First-principles data

monoclinic HfO2 (space group P21/c), C_{i} center, charge +1, spin 1/2, about C1 symmetry, nucleus: O with 1 C at 1.41 Å and 3 Hf at 2.16 to 2.32 Å, 1.41 Å from the atom with the most spin; DD-PBE0 on HSE06 geometries; isotropic ¹⁷O hyperfine coupling a -12.9 MHz; axial ¹⁷O hyperfine coupling b (A∥ = a + 2b) -15.0 MHz; quadrupole coupling eQVzz/h of ¹⁷O -6.70 MHz; net spin on the atom (in its Voronoi cell) 0.089 electrons
MoCl3/Mo(110); optB88-vdW//rev-vdW-DF2 (remark: the same calculation in rev-vdW-DF2 missed its lab check on binding energies; some starts fell apart, so it may be short-lived); harmonic free energy of adsorption at 10 Pa (200 °C) -3.38 eV; harmonic free energy of adsorption at 10 Pa (300 °C) -3.09 eV; harmonic free energy of adsorption at 10 Pa (400 °C) -2.81 eV
Cu (space group Fm-3m), in uniaxial strain normal to (110), lateral lattice held; DFT (r2SCAN) (remark: past the first instability in r2SCAN); stiffness of the softest long-wavelength acoustic wave (at 15% tensile strain) -2.7 GPa; stiffness of the softest long-wavelength acoustic wave (at 18% tensile strain) -5.3 GPa; stiffness of the softest long-wavelength acoustic wave (at 27% tensile strain) -6.8 GPa
a-InGaZnO4 model prepared by cooling at 3 K/ps, O atom (bonded to 1 In, 1 Ga and 1 Zn; to 2 In, 1 Ga and 1 Zn without the defect; 3.13 Å from the defect) at an O vacancy (charge +2; the missing O was bonded to 1 Ga and 2 Zn; nearest metals Ga at 2.0 Å, Zn at 2.1 Å, Zn at 2.7 Å, Ga at 3.1 Å and Ga at 3.1 Å); DFT (r2SCAN) (remark: not checked against measurements; a learned potential made the glass; the structure isn't a minimum in HSE06; includes a lasting rearrangement of the glass; without the cell's charged background, about 0.2 eV higher per unit of positive charge; with the core hole its sign may differ); initial-state O 1s binding-energy shift (relative to its element's mean in the defect-free film) -0.47 eV; initial-state O 1s binding-energy shift (relative to the same atom without the defect) -0.45 eV
clean Ti-terminated TiN(111) surface with an adsorbed Cu_6 cluster, most stable configuration found, no reaction with the surface; DFT (PBEsol) (remark: the same calculation in r2SCAN+rVV10 missed its lab check; a larger cell may hold a lower, longer shape; the program warned about an electronic state; the slab's magnetism may be an artefact); binding energy per atom against isolated adatoms (positive if bound) 0.29 eV; energy to detach one atom as an isolated adatom 0.42 eV
bare Rh(111), C atom (in C4O4W; bonded to O and W; one of 3 alike) of reacted W(CO)6 (split into C4O4W (on Rh) and 2 × CO (on Rh)), coverage 1.01 per nm²; r²SCAN ΔSCF on r²SCAN+rVV10 geometries (remark: its lab check passed, but had no case like this; other products may be lower); core-level C 1s binding energy (from the Fermi level, calibrated to one measured line) 285.36 eV
AlN (aluminum nitride), Pb_{Al} center, +1 charge state, 1 × 10²⁰ defects per cm³, excluding scattering by free carriers, isotropic average; r²SCAN + T-matrix and Boltzmann transport (remark: this method missed its lab check on dopants that give free carriers); lattice thermal conductivity at 300 K (with only the defect's mass change) 118 W/(m K)
otherwise H-covered Si(001)-2×1, reaction Ga(C2H5)2* → GaH(C2H5)* + C2H4(g) (β-hydride elimination; the group's β H atom goes to the Ga atom that bore the alkyl) at the two atoms of one dimer (Si-Ga(C2H5)2 and Si-H), 2.36 nm² cell; rev-vdW-DF2//r²SCAN+rVV10 (remark: not checked against measurements; the products lie above the transition state; the saddle covers only part of the step); activation barrier (from the start of the path) 1.29 eV; overall barrier (largest rise from any state to a later one, desorption included) 1.40 eV
W(110) with adsorbed SiH3Cl and no other surface species or termination layer, not dissociated, surface concentration 0.88E14 cm-2; rev-vdW-DF2 (remark: the same calculation in r2SCAN+rVV10 missed its lab check; at best metastable, as a reacted form is lower in r2SCAN+rVV10); adsorption energy (negative if bound) -2.74 eV
hydroxylated α-Al2O3(0001) surface with 15.3 bridging OH groups per nm², Cl atom (bonded to Mo; one of 3 alike) of intact adsorbed MoOCl4, surface coverage 0.73 nm⁻²; r²SCAN ΔSCF on r²SCAN+rVV10 geometries (remark: its lab check passed, but had no case like this; a bond of the surface opens; less sure, as electrons probably drifted into a level that the hole pulls down; a charge-transfer final state, so the main line may lie higher); core-level Cl 2p3/2 binding energy (from the vacuum level of the adsorbate-free surface, calibrated to one measured line) 202.71 eV
otherwise clean Si(001)-2×1, with one Sb atom just under the site, reaction Cl* + H* → HCl(g) (recombinative desorption) at neighbouring atoms of two dimers in one row (Si-Cl and Si-H), 2.36 nm² cell; RPBE//r²SCAN+rVV10 (remark: not checked against measurements); reaction energy (to the separated products) 2.29 eV; reaction energy (to the adsorbed products, before desorption) 2.25 eV; desorption energy of the gaseous product 0.04 eV
ferroelectric orthorhombic (Pca2_1) Hf0.25Zr0.75O2 with 1.56% uncompensated oxygen vacancies (per O site), zero stress, one Zr24Hf8O63 SQS supercell, coherent switching, oxygen moving across the cation planes, Pbcm pathway; r²SCAN+rVV10 (remark: not checked against measurements); switching barrier 129.1 meV per formula unit; energy of the reversed state relative to the start, with the dopants left in place 0.6 meV per formula unit; spontaneous polarization (half the charge switched along c) 65.8 μC/cm²
the gas-phase reaction Ga(SiMe3)Cl2 → GaCl2 + SiMe3; CCSD(T)//PBE0-D3(BJ) (remark: not checked against measurements); bond dissociation enthalpy at 298 K 310.0 kJ/mol
Ge, Vac_{Ge} center, at the measured lattice, charge -4, atom: Ge with 4 Ge at 2.50 to 3.09 Å, 2.0 Å from the defect; r²SCAN ΔSCF (remark: such values missed their lab check; one k-point can split like atoms by about 0.3 eV); core-level Ge 2p binding-energy shift (relative to the perfect crystal) -1.38 eV; initial-state part of the Ge 2p shift (relative to the perfect crystal) -1.38 eV; final-state (screening) part of the Ge 2p shift (relative to the perfect crystal) 0.00 eV
product complex of the gas-phase ligand exchange Nb((CH3)3CN)(N(CH3)2)3 + AlCl3 → Nb((CH3)3CN)(N(CH3)2)2Cl + Al(N(CH3)2)Cl2, multiplicity: singlet; PBE0-D3(BJ)//ωB97X-D3(BJ) (remark: not checked against measurements); enthalpy at 298 K relative to the separated reactants -256.9 kJ/mol
ZrF4 + CH3 → ZrF3 + CH3F (abstraction, gas phase); CCSD(T)//ωB97X-D3(BJ) (remark: the same calculation in ωB97M-V missed its lab check on activation energies; its basis overbinds saddles with such heavy atoms, so the barrier is probably too low); activation enthalpy at 298 K (from separated reactants, doublet path) 217.0 kJ/mol
TiCpCl2 adsorbed on Si-terminated C49-TiSi2(021) (axes a < c < b); rev-vdW-DF2 (remark: the surface itself rearranges); net Bader charge on the adsorbate -0.35 e; work function change on adsorption (one adsorbate per 1.36 nm²) -0.70 eV; highest harmonic wavenumber of the adsorbate 3156 cm-1
gaseous SiMe2I2⁺, doublet, rearranged, cation of: diiododimethylsilane; ωB97X-D3(BJ); shortest Si-C distance 1.835 Å; shortest Si-I distance 2.465 Å
the reaction MoO(NH)Cl2* → Mo(NH)Cl2* + O* on Mo/N-terminated β-Mo2N(001); RPBE//rev-vdW-DF2 (remark: the program warned about an electronic state); activation barrier from the adsorbed reactant 1.62 eV
4H-SiC (space group P63mc), O_{C}–Vac_{Si}, 4H polytype, charge 0, spin 1, on the hexagonal site of C and the quasi-cubic site of Si, about Cs symmetry, nucleus: C with 3 Si at 1.82 to 1.83 Å, 3.3 Å from the atom with the most spin; r²SCAN on HSE06 geometries (remark: in a test radical the isotropic part was over 25% off the all-electron value); isotropic ¹³C hyperfine coupling a 76.8 MHz; axial ¹³C hyperfine coupling b (A∥ = a + 2b) 19.1 MHz
hydroxylated m-ZrO2(-111) with 4.5 bridging OH/nm², reaction O-H* + MoCp2H2 → O-MoH2(C5H5)* + CpH (MoCp2H2 = bis(cyclopentadienyl)dihydridomolybdenum), in-plane cell area 1.33 nm², pressure of the gas 10 Pa; transition-state theory on ωB97M-V//r²SCAN+rVV10 (remark: r2SCAN+rVV10 missed its lab check on sticking probabilities; includes a rearrangement of the surface; its electronic state is in doubt); Arrhenius activation energy of the reaction from the adsorbed state (250 °C) 1.96 eV; log10 of the rate constant of the reaction from the adsorbed state in s⁻¹ (250 °C) -6.2
OH-terminated amorphous SiO2 (4.1 OH nm⁻²), reaction O-H* + WCl5 → O-WCl4* + HCl at a full inhibitor layer of acetic acid (bound by AcOH + OH* → C2H3O2* + H2O; 3.4 per nm²), less one molecule per cell,, 1.45 nm² of surface per supercell; HSE06-D3(BJ)//r²SCAN+rVV10 (remark: not checked against measurements; an unconfirmed saddle; one patch of a glass that a learned potential made; the slab has a lower form); transition-state energy (relative to the separated reactants) 0.02 eV; activation barrier (from the adsorbed state) 1.29 eV; shift of the transition-state energy by the inhibitor (inhibited less uninhibited surface, each at its best site) 0.58 eV
beta-Ga2O3 (space group C2/m), Sc migration by the vacancy mechanism, path: the lowest for long-range travel along one line, on Ga's site, paired with a vacancy of Ga, charge -3; hybrid DFT (HSE06) (remark: depends on the cell's size; not checked against measurements); migration barrier 1.97 eV
subsurface Cl_i in CoSi2(111) (Si termination), 2.0 Cl nm⁻², minimum-energy subsurface site no deeper than 2.58 Å; BEEF-vdW on rescaled rev-vdW-DF2 geometries (remark: the same calculation in rev-vdW-DF2 missed its lab check on pure metals; the thin clean slab is slightly more stable with its upper planes slid; metastable, as a structure with a displaced host atom lies over 1 eV lower); absorption energy (Cl taken from gaseous HCl minus ½ H2, negative if exothermic) 5.48 eV; energy relative to Cl on the surface 6.41 eV
amorphous ternary oxide containing indium and gallium in a mole ratio of 3 to 1, In atom (bonded to 5 O; to 6 O without the defect; 2.04 Å from the defect) at an O vacancy holding one H (charge -1; as H on metal; the missing O was bonded to 1 In and 2 Ga; nearest metals Ga at 1.7 Å, Ga at 1.9 Å, In at 2.0 Å, In at 3.2 Å and Ga at 3.2 Å); DFT (r2SCAN) (remark: such values missed their lab check, which had only other elements; a learned potential made the glass; it may ionize in a larger cell; metals trap two of the electrons, and in HSE06 such forms are almost never as stable as charge +1; the sign means little, as η is near 1); quadrupole coupling C_Q of ¹¹⁵In -111 MHz; field-gradient asymmetry η 0.95
SiFCH3 adsorbed on Si-terminated IrSi(011) (axes b < a < c); r²SCAN+rVV10//rev-vdW-DF2 (remark: the same calculation in rev-vdW-DF2 missed its lab check); formation energy (against CH4(g), SiH4(g), HF(g) and H2(g)) -2.82 eV
coincidence interface of Cu(111) with O-terminated α-Al2O3(0001), near-coincidence 13:4 cell, rotated through 13.9°, Al2O3 layer under -4.2% and -4.2% in-plane strain; DFT (PBEsol) (remark: the same calculation in r2SCAN missed its lab check; an idealized interface; the partner is strained, as a thick film wouldn't be; the bare oxygen-rich face may have a lower form); work of separation (each face keeping its interfacial atoms) 4.94 J/m²
one Ta dopant at a first-layer Ir lattice site of the Ir(100) slab; rev-vdW-DF2 (remark: the real surface reconstructs, unlike this one); height of Ta above the clean surface's top atoms 0.12 Å; displacement of Ta from the lattice site 0.12 Å; distance from Ta to the nearest Ir 2.70 Å; Bader charge of Ta 1.38 e; largest displacement of a host atom 0.05 Å
gaseous CF3CO, name: trifluoroacetyl radical; ωB97X-D3(BJ); zero-point energy 0.578 eV; lowest harmonic wavenumber 56 cm-1; highest harmonic wavenumber 2010 cm-1
amorphous TiO2 with 4.1 OH per nm², MoO2Cl2 adsorbed on a full inhibitor layer of acetic acid (bound by AcOH + OH* → C2H3O2* + H2O; 4.1 per nm²), less one molecule per cell,, 1.46 nm² cell; r²SCAN+rVV10 (remark: not checked against measurements; one patch of a glass that a learned potential made); molecular adsorption energy (negative if bound) -1.00 eV
(0001) surface of ruthenium with a quarter monolayer of oxygen in a (2×2) array of hcp hollows, following uptake of 7.9 fluorine atoms per square nanometer, periodic surface cell, 1.01 nm² in area; RPBE//r²SCAN+rVV10 (remark: r2SCAN+rVV10 missed its lab check on level shifts); work function 6.91 eV; change in work function from the unmodified surface 1.91 eV
gaseous GeMe2(vinyl), name: dimethyl(vinyl)germanium; CCSD(T)//ωB97X-D3(BJ) (remark: not checked against measurements); vertical ionization energy 7.16 eV; adiabatic ionization energy 6.26 eV; vertical electron affinity 0.72 eV; adiabatic electron affinity 1.38 eV; anion vertical detachment energy 1.91 eV